Calculated properties

With GGA-PBEsol, we obtain for the point defect V_S× in wurtzite CdS (space group P6₃mc) (36-atom simulation cell) a mean outward NN displacement Δr around the defect of -0.398 Å and a maximum host-atom displacement of 0.671 Å.
With r²SCAN, we obtain for a neutral Zn vacancy in K4ZnP2 (space group R-3m) (28-atom cell) a mean outward NN displacement Δr around the defect of -1.005 Å and a maximum host-atom displacement of 1.737 Å.
With PET-OMat-S (machine-learned potential), we obtain for RuNiGaAl (space group P4mm) a stiffness matrix element C44 of 88.91 GPa, a VRH Poisson's ratio of 0.291, an aggregate compressional wave velocity V_P of 5.829 km s⁻¹, a polycrystalline shear wave velocity of 3.166 km s⁻¹ and a θ_D from the mean sound velocity of 446.9 K.
Calculations on a (112̄0)-oriented trigonal strontium aluminum silicide SrAl₂Si₂ surface (space group P3̄m1) (8.4 Å slab) with GGA-PBE yield an ionisation energy of 3.36 eV.
With GGA-PBE, we obtain for InAlAsBi (space group Cm) a volume per atom of 31.3 Å³ per atom.
With r²SCAN, we obtain for VCo4Ni3Si4 (space group Pm) a DOS near E_F (about ±0.4 eV) of 0.777 states/eV per atom.
Calculations on a (111)-oriented L12 Mg₃Sn surface (12.8 Å slab) with DFT-LDA yield a WF of 3.80 eV.
With PET-OMat-S (machine-learned potential), we obtain for the (010) surface of NiCuAl2 (space group Cm) (4.4 Å film) a surface formation energy of 1.71 J m-2.
With PET-OMAD-S (machine-learned potential), we obtain for Y6GaB2Pb (space group P4/mmm) a volume per atom of 24.3 Å³ per atom.
With GGA-PBEsol, we obtain for cubic copper silver iodide Cu₃AgI₄ (space group P4̄3m) a lattice parameter a of 6.058 Å.
Calculations on a sheet of SnBiSbTe4 (space group R3m) (1 layer) with r²SCAN+rVV10 (remark: doubtful) yield an E_vac − E_CBM of 4.22 eV.
Calculations on tetragonal IrRhNiAl₃ intermetallic (space group P4mm) with DFT-LDA (remark: doubtful: the average over energy may be far from the value at the Fermi level itself, and can even change the other way) yield a DOS near E_F (about ±0.4 eV) of 0.384 states/eV per atom.